Simulation summary

According to r2SCAN, Cr2AsSe (P-6m2) has a main component V_zz of the EFG tensor at Cr of -0.76 ×10²¹ V/m², a (V_xx − V_yy)/V_zz at the Cr site of 0.00, an abs(C_Q) for Cr of 2.76 MHz, a highest-frequency Cr NQR line of 1.38 MHz, a main component V_zz of the EFG tensor at As of -1.06 ×10²¹ V/m² and a (V_xx − V_yy)/V_zz at the As site of 0.00. At the r2SCAN+U+rVV10 level, BaAgCuCl5 (C2/c, no. 15) shows a main component V_zz of the EFG tensor at Cu of -10.3 ×10²¹ V/m², a (V_xx − V_yy)/V_zz at the Cu site of 0.04, an abs(C_Q) for Cu of 54.9 MHz and a highest-frequency Cu NQR line of 27.5 MHz. According to r2SCAN+rVV10, BaSn4Sb2 (R-3m, no. 166) has a main component V_zz of the EFG tensor at Ba of 0.86 ×10²¹ V/m², a (V_xx − V_yy)/V_zz at the Ba site of 0.00, an abs(C_Q) for Ba of 4.93 MHz, a highest-frequency Ba NQR line of 2.47 MHz, a main component V_zz of the EFG tensor at Sb of -0.62 ×10²¹ V/m² and a (V_xx − V_yy)/V_zz at the Sb site of 0.00. At the r2SCAN level, Ba2Au2SnAs (P-6m2, no. 187) shows a main component V_zz of the EFG tensor at As of -21.2 ×10²¹ V/m², a (V_xx − V_yy)/V_zz at the As site of 0.00, an abs(C_Q) for As of 160 MHz and a highest-frequency As NQR line of 79.8 MHz. According to r2SCAN, SrMgCu2Ga2 (P-3m1, no. 164) has a main component V_zz of the EFG tensor at Sr of -3.37 ×10²¹ V/m², a (V_xx − V_yy)/V_zz at the Sr site of 0.00, an abs(C_Q) for Sr of 24.9 MHz, a highest-frequency Sr NQR line of 4.14 MHz, a main component V_zz of the EFG tensor at Mg of 0.97 ×10²¹ V/m² and a (V_xx − V_yy)/V_zz at the Mg site of 0.00. According to r2SCAN+U, BaYMn2O5 (P4/mmm, no. 123) has a main component V_zz of the EFG tensor at Ba of 11.2 ×10²¹ V/m², a (V_xx − V_yy)/V_zz at the Ba site of 0.00, an abs(C_Q) for Ba of 63.8 MHz, a highest-frequency Ba NQR line of 31.9 MHz, a main component V_zz of the EFG tensor at Y of -0.08 ×10²¹ V/m² and a (V_xx − V_yy)/V_zz at the Y site of 0.00. At the r2SCAN level, Fe2Pt8Zn (C2/m, no. 12) shows a main component V_zz of the EFG tensor at Fe of -1.00 ×10²¹ V/m², a (V_xx − V_yy)/V_zz at the Fe site of 0.56, a main component V_zz of the EFG tensor at Zn of -1.94 ×10²¹ V/m², a (V_xx − V_yy)/V_zz at the Zn site of 0.03, an abs(C_Q) for Zn of 5.72 MHz and a highest-frequency Zn NQR line of 1.72 MHz. At the r2SCAN level, TaNb2In (P4/mmm, no. 123) shows a main component V_zz of the EFG tensor at Ta of -8.33 ×10²¹ V/m², a (V_xx − V_yy)/V_zz at the Ta site of 0.00, an abs(C_Q) for Ta of 639 MHz, a highest-frequency Ta NQR line of 137 MHz, a main component V_zz of the EFG tensor at Nb of -8.15 ×10²¹ V/m² and a (V_xx − V_yy)/V_zz at the Nb site of 0.54.